1. Sc3InAlN5 in R3m, +1.5% biaxial strain in the (10-10) plane, other dimensions held: r²SCAN calculated bandgap 1.30 eV
2. hexagonal Ir6VTi in P-6m2, hexagonal, at 20 GPa: r²SCAN mean density of states in a window of roughly ±0.2 eV centred on EF 0.484 states/eV per atom
3. V7Pd in I4/mmm: r²SCAN mean density of states in a window of roughly ±0.2 eV centred on EF 0.829 states/eV per atom
4. monoclinic Zr5TiN5 in C2/m, monoclinic: LDA (remark: doubtful: it includes the strain energy of another functional's geometry) formation energy per atom -2.19 eV atom⁻¹
5. Co4N in Pm-3m: r²SCAN (remark: doubtful: two programs disagree under PBEsol) R(589 nm) 54.56 %, k (589 nm) 3.116
6. SrNb2Se6 in P-31m: MN12-L (remark: doubtful) conduction-band effective mass 0.98 mₑ
7. orthorhombic Al2In2NAs3 in Amm2, orthorhombic, +6.75% shear strain between [100] and [001]: r²SCAN-L (remark: doubtful: the average over energy may be far from the value at the Fermi level itself, and can even change the other way) mean density of states in a window of roughly ±0.2 eV centred on EF 0.131 states/eV per atom
8. cubic silicon tetrachloride in I-43m, cubic, at 1.5 GPa: HSE06+D3 lattice constant a 6.621 Å, ρ_calc 1.944 g/cm^3, avg. NN distance rNN 2.008 Å, smallest first-neighbour distance of chlorine 2.008 Å, longest Cl–neighbour distance in the first coordination sphere 2.008 Å, volumetric change -20.86 % [measured: SiCl4 (phase not stated) at ambient pressure: density 1.9 g/cm³ (solid)]
9. orthorhombic Cu3RuNi in Imm2, orthorhombic: optB88-vdW mean density of states in a window of roughly ±0.2 eV centred on EF 0.895 states/eV per atom
10. RuCo4Ga3 in P4/mmm: LDA mean density of states in a window of roughly ±0.2 eV centred on EF 0.869 states/eV per atom, spin polarization around the Fermi energy 0.84 %, largest atomic spin magnetic moment 0.328 μB
11. rhombohedral Co2Fe2Mn3 in R3m, rhombohedral: r²SCAN lattice constant a 2.425 Å, cell parameter along the c axis 41.78 Å, ρ_calc 9.235 g/cm^3, avg. NN distance rNN 2.399 Å
12. tetragonal NiPt6Fe in P4/mmm, tetragonal, -1% biaxial strain in the (001) plane: PBEsol cell volume per atom 14.0 Å3/atom
13. tetragonal Cu4SrGe3 in P4/mmm, tetragonal: rev-vdW-DF2 mean density of states in a window of roughly ±0.2 eV centred on EF 0.400 states/eV per atom
14. tetragonal InAgCoMg in P-42m, tetragonal: MACE-MPA-0 (machine-learned potential) cell volume per atom 16.9 Å3/atom
15. triclinic C5H6N2O4 in P-1, triclinic, at 1.5 GPa: HSE06+D3 longest C–neighbour distance in the first coordination sphere 1.309 Å, volumetric change -8.119 %
16. cubic InPd in Pm-3m, cubic, -3% biaxial strain in the (111) plane: HSE06 cell volume per atom 17.1 Å3/atom